First-principles data

Q: What does RPBE//rev-vdW-DF2 give for the elementary step Al(CH2CHCH2)(C2H5)2* → Al(C2H5)2* + CH2CHCH2* on CoAl(110) with mixed Al/Co termination (remark: the saddle has no imaginary mode on a rigid slab)?
A: The energy of the transition state relative to the gas-phase reactant is -1.07 eV.

Task: estimate the RPBE//rev-vdW-DF2 result for the loss of one I atom from adsorbed SiH3I to the Ni/Si-terminated NiSi(111) surface, leaving SiH3* and I* (remark: the saddle is mainly another motion than the bond's breaking).
Answer: energy of the transition state relative to the gas-phase reactant 0.48 eV

Q: What does rev-vdW-DF2 give for the reaction AlH2(Me-amd)* → AlH(Me-amd)* + H* on Ir(111) (Me-amd: N,N'-dimethylacetamidinate) (remark: this method missed its lab check)?
A: The energy of the transition state relative to the gas-phase reactant is -4.06 eV.

Task: estimate the RPBE//rev-vdW-DF2 result for the surface reaction (CH3)3CNH2_ads → CH3C(CH2)(CH3)NH2_ads + H_ads on Mo(110) with 3.6 × 10¹⁴ cm⁻² of preadsorbed PF3 (periodic surface cell of 1.12 square nanometres) (remark: any barrier to entering the layer is left out).
Answer: energy of the transition state relative to the gas-phase reactant 0.55 eV

Q: What does r²SCAN+rVV10//rev-vdW-DF2 give for the reaction AlFI2* → AlFI* + I* on Al/Ni-terminated NiAl(110) (remark: the same calculation in rev-vdW-DF2 missed its lab check)?
A: The energy of the transition state relative to the gas-phase reactant is -2.32 eV.

Task: estimate the rev-vdW-DF2 result for SiF2* dissociation into SiF* and F* on Si-terminated C54 TiSi2(111) with 17.6 Si adatoms per nm² (periodic surface cell of 1.36 square nanometres) (remark: this method missed its lab check on clean surfaces' barriers; the layer has a lower arrangement that the search missed; the barrier may be far too high, as the path may not begin at the reactant's lowest pose; the surface itself rearranges; the layer rearranges into a lower form than its reference; the search may have missed a lower arrangement of the layer).
Answer: energy of the transition state relative to the gas-phase reactant -1.03 eV and energy of the transition state less that on the clean surface, both relative to the gas -0.25 eV

Task: estimate the RPBE//rev-vdW-DF2 result for CH3CH2CH2CH3* → CH3CH2CH2CH2* + H* on the Mo/Si-terminated (110) surface of tetragonal MoSi2.
Answer: energy of the transition state relative to the gas-phase reactant 1.46 eV

Task: estimate the RPBE//rev-vdW-DF2 result for the reaction Ru(tmm)(CO)3* → Ru(CH2C(CH)CH2)(CO)3* + H* on Al-terminated RuAl(100) precovered with 1.9 tmm per nm² (1.61 nm² cell, tmm: trimethylenemethane) (remark: any barrier to entering the layer is left out).
Answer: energy of the transition state relative to the gas-phase reactant 1.46 eV

Q: What does optB88-vdW//rev-vdW-DF2 give for the reaction Ru(acac)3* → Ru(CH3C(O)CHC(CH2)O)(acac)2* + H* on Ru(0001) precovered with 12.6 Si per nm² (1.59 nm² cell, acac: acetylacetonate) (remark: the same calculation in rev-vdW-DF2 missed its lab check on clean surfaces' barriers; the layer has a lower arrangement that the search missed; the barrier may be far too high, as the path may not begin at the reactant's lowest pose; the surface itself rearranges; the layer rearranges into a lower form than its reference; the search may have missed a lower arrangement of the layer; only an estimate, as no saddle converged)?
A: The energy of the transition state relative to the gas-phase reactant is -0.62 eV.

Task: estimate the RPBE//rev-vdW-DF2 result for the elementary step cyclo[C(CH2CH3)(SiCl3)CHCHCHCH]_ads → cyclo[C(CH2CH3)(SiCl2)CHCHCHCH]_ads + Cl_ads at the Si-terminated NiSi2(111) surface.
Answer: energy of the transition state relative to the gas-phase reactant 1.83 eV

Q: What does RPBE//rev-vdW-DF2 give for the reaction SiH3Cl* → SiH2Cl* + H* on Si-terminated PtSi(011) (axes b < a < c)?
A: The energy of the transition state relative to the gas-phase reactant is 0.56 eV.

Task: estimate the RPBE//rev-vdW-DF2 result for the reaction Cu(dmap)2* → Cu(CH3N(CH3)CH2C(CH3)O)(dmap)* + H* on Al-terminated θ-CuAl2(001) precovered with 21.9 Cu per nm² (1.83 nm² cell, dmap: 1-dimethylamino-2-propoxide) (remark: the layer has a lower arrangement that the search missed; the barrier may be far too high, as the path may not begin at the reactant's lowest pose; the surface itself rearranges; the layer rearranges into a lower form than its reference; the layer is metastable).
Answer: energy of the transition state relative to the gas-phase reactant -0.60 eV